Calculated properties

cubic CrFe4Pd (No. 216) / r²SCAN / volume-normalised absorption cross-section of a small spherical particle in water over 400–700 nm 13 μm²/μm³ / volume-normalised absorption cross-section of a small spherical particle in water over 700–1350 nm 3.8 μm²/μm³
monoclinic Ag2InGa2 (No. 12) / r²SCAN / volume-normalised absorption cross-section of a small spherical particle in water over 400–700 nm 8.8 μm²/μm³ / volume-normalised absorption cross-section of a small spherical particle in water over 700–1350 nm 3.3 μm²/μm³
monoclinic Ta2PdSe4S2 (No. 12) / r²SCAN+rVV10 / volume-normalised absorption cross-section of a small spherical particle in water over 400–700 nm 8.2 μm²/μm³ / volume-normalised absorption cross-section of a small spherical particle in water over 700–1350 nm 3.8 μm²/μm³
tetragonal Mn2RhPt (No. 123) / r²SCAN / volume-normalised absorption cross-section of a small spherical particle in water over 400–700 nm 8.3 μm²/μm³ / volume-normalised absorption cross-section of a small spherical particle in water over 700–1350 nm 3.6 μm²/μm³
monoclinic La2AgAl3 (No. 8) / r²SCAN / volume-normalised absorption cross-section of a small spherical particle in water over 400–700 nm 15 μm²/μm³ / volume-normalised absorption cross-section of a small spherical particle in water over 700–1350 nm 4.6 μm²/μm³
orthorhombic Ca2PdPt2 (No. 71) / r²SCAN / volume-normalised absorption cross-section of a small spherical particle in water over 400–700 nm 17 μm²/μm³ / volume-normalised absorption cross-section of a small spherical particle in water over 700–1350 nm 5.8 μm²/μm³
tetragonal K8CaTe6 (No. 121) / r²SCAN+rVV10 / volume-normalised absorption cross-section of a small spherical particle in water over 400–700 nm 0.56 μm²/μm³ / volume-normalised absorption cross-section of a small spherical particle in water over 700–1350 nm 15 μm²/μm³
orthorhombic Sc2GaGe2 (No. 71) / r²SCAN / volume-normalised absorption cross-section of a small spherical particle in water over 400–700 nm 13 μm²/μm³ / volume-normalised absorption cross-section of a small spherical particle in water over 700–1350 nm 4.7 μm²/μm³
CaRhP (I41md) / r²SCAN / volume-normalised absorption cross-section of a small spherical particle in water over 400–700 nm 21 μm²/μm³ / volume-normalised absorption cross-section of a small spherical particle in water over 700–1350 nm 7.9 μm²/μm³
tetragonal TiRhPdAl (No. 119) / r²SCAN / volume-normalised absorption cross-section of a small spherical particle in water over 400–700 nm 10 μm²/μm³ / volume-normalised absorption cross-section of a small spherical particle in water over 700–1350 nm 4.4 μm²/μm³
monoclinic Ni7Ge8 (No. 10) / r²SCAN / volume-normalised absorption cross-section of a small spherical particle in water over 400–700 nm 16 μm²/μm³ / volume-normalised absorption cross-section of a small spherical particle in water over 700–1350 nm 4.7 μm²/μm³
orthorhombic Zr3Ni4Si4 (No. 71) / r²SCAN / volume-normalised absorption cross-section of a small spherical particle in water over 400–700 nm 13 μm²/μm³ / volume-normalised absorption cross-section of a small spherical particle in water over 700–1350 nm 4.4 μm²/μm³
tetragonal Ho2Ni2In (No. 127) / r²SCAN / volume-normalised absorption cross-section of a small spherical particle in water over 400–700 nm 18 μm²/μm³ / volume-normalised absorption cross-section of a small spherical particle in water over 700–1350 nm 5.3 μm²/μm³
hexagonal Sc3PtIn3Ge2 (No. 189) / r²SCAN / volume-normalised absorption cross-section of a small spherical particle in water over 400–700 nm 10 μm²/μm³ / volume-normalised absorption cross-section of a small spherical particle in water over 700–1350 nm 4.0 μm²/μm³
t-platinum dibismuthide / r²SCAN+rVV10 / volume-normalised absorption cross-section of a small spherical particle in water over 400–700 nm 11 μm²/μm³ / volume-normalised absorption cross-section of a small spherical particle in water over 700–1350 nm 3.6 μm²/μm³
orthorhombic Ca3IrAg (No. 69) / r²SCAN / volume-normalised absorption cross-section of a small spherical particle in water over 400–700 nm 30 μm²/μm³ / volume-normalised absorption cross-section of a small spherical particle in water over 700–1350 nm 6.4 μm²/μm³